Calculated properties

cubic perovskite VSrO3, (210) surface by r²SCAN → γ_surf 1.2 J/m²